Simulation summary

According to HSE06-D3(BJ)//r2SCAN+rVV10, the reaction O-H* + Si(OEt)4 → O-Si(OEt)3* + EtOH (first ligand exchange) on amorphous SiO2 with 4.1 OH per nm² (1.45 nm² cell) (remark: not checked against measurements; one patch of a glass that a learned potential made) has an E_ads of the unreacted molecule (negative = bound) of -1.62 eV, an energy of the separated products relative to the separated reactants of -1.04 eV, a reaction energy from separated reactants to separated products, best site found of -1.16 eV, a reaction energy excluding product desorption (separated reactants to adsorbed products) of -1.60 eV and a product desorption energy of 0.56 eV.

According to rev-vdW-DF2//r2SCAN+rVV10, the reaction PH3(g) → PH2* + H* (dissociative adsorption) at the two atoms of one dimer (bare Ge and bare Ge) on H-terminated Si(001)-(2×1) except at the reaction site (A = 2.36 nm² per surface cell) (remark: not checked against measurements) has an E_ads of the unreacted molecule (negative = bound) of -0.85 eV and a reaction energy with the separated reactants as the zero of energy, to the product of -1.53 eV.

At the HSE06-D3(BJ)//r2SCAN+rVV10 level, the reaction SnH4(g) → SnH3* + H* (dissociative adsorption; SnH3 goes to the Si adatom and H to the Si rest atom) at an adatom and the nearest rest atom (bare Si and bare Si) on clean Si(111)-(2×2) with adatoms (A = 1.54 nm² per surface cell) (remark: not checked against measurements) shows an E_ads of the unreacted molecule (negative = bound) of -0.43 eV and a reaction energy relative to the separated reactants, product at the best site found of -2.50 eV.

At the RPBE//r2SCAN+rVV10 level, the reaction N-H* + SiH2Cl2 → N-SiHCl2* + H2 (first ligand exchange) on β-Si3N4(0001) (NH2: 6.0/nm², NH: 6.0/nm²) (in-plane supercell area of 1.50 nm²) (remark: not checked against measurements) shows a binding energy of the reactant to the surface (negative if bound) of 0.38 eV.

At the RPBE//r2SCAN+rVV10 level, the reaction H2O(g) + CH3* → OH* + CH4(g) (exchange with a surface group; the molecule's H atom bonds to the surface group's C atom, and the rest of the molecule stays on the surface) at a surface Ga atom on otherwise clean GaN(11-20) (H* on a neighboring N, 1.14 nm² periodic cell) (remark: not checked against measurements) shows a binding energy of the reactant to the surface (negative if bound) of -0.86 eV and a reaction energy with reactants and products at infinite separation of -0.20 eV.

According to HSE06-D3(BJ)//r2SCAN+rVV10, the reaction SiH3(g) + H* → SiH4(g) (abstraction by a radical) at a surface Si atom on H-saturated 4H-SiC(11-20) (A = 1.07 nm² per surface cell) (remark: not checked against measurements) has an E_ads of the unreacted molecule (negative = bound) of -0.30 eV, an energy of the separated products relative to the separated reactants of -0.05 eV, a reaction energy excluding product desorption (separated reactants to adsorbed products) of -0.30 eV and a product desorption energy of 0.26 eV.

At the r2SCAN+rVV10 level, the reaction O-H* + HfCl4 → O-HfCl3* + HCl (first ligand exchange) on amorphous Al2O3 with 7.2 OH per nm² (1.11 nm² cell) (remark: not checked against measurements; one patch of a glass that a learned potential made; other bonds change too) shows an E_ads of the unreacted molecule (negative = bound) of -2.57 eV, an energy of the separated products relative to the separated reactants of -1.43 eV, a reaction energy excluding product desorption (separated reactants to adsorbed products) of -1.71 eV and a product desorption energy of 0.29 eV.

According to r2SCAN+rVV10, the reaction GeH4(g) → GeH3* + H* (dissociative adsorption) at the two atoms of one dimer (bare Si and bare Si) on adsorbate-free Si(001)-2×1 with one Ga atom on the nearest crystallographically similar top site not bonded to the site (A = 2.36 nm² per surface cell) (remark: not checked against measurements) has an E_ads of the unreacted molecule (negative = bound) of -0.43 eV and a reaction energy with the separated reactants as the zero of energy, to the product of -2.41 eV.

At the rev-vdW-DF2//r2SCAN+rVV10 level, the etch step (*Ge)2GeF2 + HF(g) → (*Ge)GeF3 + *GeH (HF breaking the Ge-Ge back bond; once the site has reacted with 1 F2) on Ge(100)(2×1) with two F atoms per dimer (one on each Ge) (simulation cell of 1.28 nm²) (remark: not checked against measurements) shows an adsorption energy ΔE_ads of the unreacted species (more negative = more strongly bound) of -0.46 eV and a product energy minus the sum of the isolated reactant energies of 0.12 eV.

According to r2SCAN+rVV10, the ligand transfer F* + AlCl2(CH3) → Cl* + AlFCl(CH3), which hands Cl to a top Hf atom (originally bonded to 5 F and 1 O) on amorphous HfO2 with 6.7 F per nm² (1.19 nm² cell) (remark: not checked against measurements; one patch of a glass that a learned potential made; the surface is metastable, as it has a lower form) has an adsorption energy E_ads prior to reaction, with negative values for exothermic adsorption of -2.22 eV, a ΔE (separated reactants → separated products) of 0.01 eV, an E(adsorbed products) − E(separated reactants) of -2.10 eV and an E_des of the gaseous product of 2.11 eV.